{"compound": "F on O's site in amorphous In-Ga-Zn oxide (In:Ga:Zn = 2:3:1)", "system": "at an O site originally bonded to Ga at 1.87 Å, Ga at 2.04 Å, In at 2.26 Å, In at 2.41 Å", "method": "HSE06 (relaxed in HSE06)", "remark": "a learned potential made the glass; not checked against measurements; one site in one model; may include the glass's own relaxation", "E_c − ε(+/-) [eV]": -0.82}
{"compound": "a-InGaZnO (In:Ga:Zn = 1:1:2) with one O atom replaced by F", "system": "on a host O site, original nearest neighbours Ga (1.79 Å), Ga (1.85 Å) and Zn (1.94 Å)", "method": "HISS", "remark": "a learned potential made the glass; not checked against measurements; one site in one model", "E_c − ε(+/-) [eV]": -0.52}
{"compound": "a-InGaZnO (In:Ga:Zn = 3:1:1) with one O atom replaced by N", "system": "first shell of the O site before the defect is introduced: Zn at 2.07 Å, In at 2.12, 2.16 and 2.22 Å", "method": "HISS", "remark": "a learned potential made the glass; not checked against measurements, and a related check on crystals missed; a single hole may be bound too weakly; one site in one model", "E_c − ε(+/0) [eV]": 1.05, "E_c − ε(0/-) [eV]": 1.52, "ε(+/0) − E_v [eV]": 2.18, "ε(0/-) − E_v [eV]": 1.71}
{"compound": "O interstitial defect in amorphous In2O3", "system": "site geometry at q = 0: peroxide, O(1)–In 2.15, 2.40 Å, O(2)–In 2.20, 2.23, 2.26 Å", "method": "HISS", "remark": "a learned potential made the glass; not checked against measurements, and a related check on crystals missed; one site in one model", "E_c − ε(0/2-) [eV]": 0.72, "ε(0/2-) − E_v [eV]": 2.13}